Computed values

| crystal | space group | functional | result |
|---|---|---|---|
| Ag3SbS4 | I-42m, no. 121 | r²SCAN | shear modulus G 11.7 GPa; modulus of elasticity in tension 32.8 GPa; Poisson's ratio ν 0.40; density 4.91 g/cc; bulk modulus (K) 53.8 GPa; A_U 1.1 |
| Ta2AlC | R3m, no. 160 | r²SCAN | ε″ (interband, 3 eV) 15; ε″ (interband, 5 eV) 9.4 |